Calculated properties

gallium nitride, F_N-Ca_Ga pair, charge 0, spin 1/2, about C1 symmetry, nucleus: N with 4 Ga at 1.95 to 1.96 Å, 1.96 Å from the atom with the most spin / DD-PBE0 on HSE06 geometries (remark: this charge is never the stable one) / isotropic hyperfine parameter A_iso of ¹⁴N 19.1 MHz / dipolar hyperfine coupling T of ¹⁴N (A∥ = A_iso + 2T) 2.21 MHz / ¹⁴N NQCC 0.10 MHz / Voronoi atomic spin population ρ 0.047 electrons
aluminum nitride, Li_Al, charge 0, spin 1, about Cs symmetry, nucleus: N with 4 Al at 1.89 Å, 2.9 Å from the atom with the most spin, mean of 5 alike / r2SCAN on HSE06 geometries (remark: in a test radical the isotropic part was over 25% off the all-electron value) / isotropic hyperfine parameter A_iso of ¹⁴N 1.96 MHz / dipolar hyperfine coupling T of ¹⁴N (A∥ = A_iso + 2T) 1.39 MHz
β-silicon nitride (P63/m, hexagonal), Nb_Si, charge -1, spin 1, about Cs symmetry, nucleus: N with 2 Si at 1.66 to 1.67 Å and 1 Nb at 2.02 Å, 2.02 Å from the atom with the most spin, mean of 2 alike / DFT-HSE06 / isotropic hyperfine parameter A_iso of ¹⁴N -2.06 MHz / dipolar hyperfine coupling T of ¹⁴N (A∥ = A_iso + 2T) 1.23 MHz / ¹⁴N NQCC 1.30 MHz / electric field gradient asymmetry parameter 0.46 / Voronoi atomic spin population ρ 0.089 electrons / net s-electron spin within the atom's projector augmented-wave sphere -0.001 electrons
h-boron nitride, O_N-N_B pair, at the measured lattice, charge 0, spin 1/2, about Cs symmetry, nucleus: N with 2 N at 1.39 Å, part of the defect and with the most spin / r2SCAN on HSE06 geometries (remark: in a test radical the isotropic part was over 25% off the all-electron value) / isotropic hyperfine parameter A_iso of ¹⁴N 62.6 MHz / dipolar hyperfine coupling T of ¹⁴N (A∥ = A_iso + 2T) 41.5 MHz